DFT results

YCuGeTe₃ (#62) by r2SCAN+rVV10 -> mean Bader charge (Y) 1.82 e, mean Bader charge (Cu) 0.09 e, mean Bader charge (Ge) 0.41 e, mean Bader charge (Te) -0.77 e
BaAg₅Ga₂ (#71) by r2SCAN -> mean Bader charge (Ba) 1.28 e, mean Bader charge (Ag) -0.27 e, mean Bader charge (Ga) 0.04 e
SrZn₂AlSn (#107) by r2SCAN -> mean Bader charge (Sr) 1.36 e, mean Bader charge (Zn) -0.46 e, mean Bader charge (Al) 0.65 e, mean Bader charge (Sn) -1.09 e
MgCo₆Ge₆ (#191) by r2SCAN -> mean Bader charge (Mg) 1.66 e, mean Bader charge (Co) -0.19 e, mean Bader charge (Ge) -0.09 e
Ba₂PdPt₂ (#71) by r2SCAN -> mean Bader charge (Ba) 1.23 e, mean Bader charge (Pd) -0.54 e, mean Bader charge (Pt) -0.96 e
LaYAgAu (#38) by r2SCAN -> mean Bader charge (La) 1.40 e, mean Bader charge (Y) 1.66 e, mean Bader charge (Ag) -1.30 e, mean Bader charge (Au) -1.76 e
InNb(PO4)2(SO4) (Cc) by r2SCAN -> mean Bader charge (In) 2.19 e, mean Bader charge (Nb) 3.00 e, mean Bader charge (P) 3.91 e, mean Bader charge (S) 4.15 e, mean Bader charge (O) -1.43 e
AgTiO(AsO₄) (#15) by r2SCAN -> mean Bader charge (Ag) 0.75 e, mean Bader charge (Ti) 2.40 e, mean Bader charge (As) 2.85 e, mean Bader charge (O) -1.20 e
Mg₈PtAu₂ (#12) by r2SCAN -> mean Bader charge (Mg) 1.48 e, mean Bader charge (Pt) -4.46 e, mean Bader charge (Au) -3.68 e
Rb₂HfSi₂O₇ (#11) by r2SCAN -> mean Bader charge (Rb) 0.87 e, mean Bader charge (Hf) 2.82 e, mean Bader charge (Si) 3.32 e, mean Bader charge (O) -1.60 e
Ag₂Be₂F₇ (#12) by r2SCAN -> mean Bader charge (Ag) 1.09 e, mean Bader charge (Be) 1.78 e, mean Bader charge (F) -0.82 e
Y4Ir7Ge6 (Im-3m) by r2SCAN -> mean Bader charge (Y) 1.80 e, mean Bader charge (Ir) -1.00 e, mean Bader charge (Ge) -0.03 e
Hf₂TiRh (#123) by r2SCAN -> mean Bader charge (Hf) 0.85 e, mean Bader charge (Ti) 0.47 e, mean Bader charge (Rh) -2.17 e
Zr₈Pt₃Ag (#123) by r2SCAN -> mean Bader charge (Pt) -1.85 e, mean Bader charge (Ag) -1.20 e
YZrAl₂ (#47) by r2SCAN -> mean Bader charge (Y) 1.25 e, mean Bader charge (Zr) 0.79 e, mean Bader charge (Al) -1.02 e
CdAlSbPo (#160) by r2SCAN+rVV10 -> mean Bader charge (Cd) 0.42 e, mean Bader charge (Al) 1.75 e, mean Bader charge (Sb) -1.42 e, mean Bader charge (Po) -0.75 e
Ba8Bi3PI4 (R-3m) by r2SCAN+rVV10 -> mean Bader charge (Ba) 1.34 e, mean Bader charge (Bi) -1.79 e, mean Bader charge (P) -1.94 e, mean Bader charge (I) -0.84 e
Ti₅Nb₅As₆ (#38) by r2SCAN -> mean Bader charge (Ti) 1.11 e, mean Bader charge (Nb) 0.75 e, mean Bader charge (As) -1.55 e
Ni₂₀Zn₃P₆ (#225) by r2SCAN -> mean Bader charge (Ni) 0.04 e, mean Bader charge (Zn) 0.51 e, mean Bader charge (P) -0.40 e
NbMn₄Fe (#216) by r2SCAN -> mean Bader charge (Nb) 0.86 e, mean Bader charge (Mn) -0.23 e, mean Bader charge (Fe) 0.06 e
Mg₄MnNb₃N₈ (#166) by r2SCAN -> mean Bader charge (Mg) 1.72 e, mean Bader charge (Mn) 1.47 e, mean Bader charge (Nb) 2.27 e, mean Bader charge (N) -1.90 e
C₁₄H₁₆AlNS₂ (#2) by r2SCAN+rVV10 -> mean Bader charge (N) -1.43 e, mean Bader charge (H) 0.03 e, mean Bader charge (Al) 2.39 e, mean Bader charge (C) -0.14 e, mean Bader charge (S) 0.31 e
C₁₂H₁₂N₂O₂S (#2) by r2SCAN+rVV10 -> mean Bader charge (C) 0.32 e, mean Bader charge (H) 0.11 e, mean Bader charge (O) -1.23 e, mean Bader charge (N) -1.31 e, mean Bader charge (S) -0.10 e
Mg₅HfAu₆ (#71) by r2SCAN -> mean Bader charge (Mg) 1.62 e, mean Bader charge (Hf) 1.82 e, mean Bader charge (Au) -1.65 e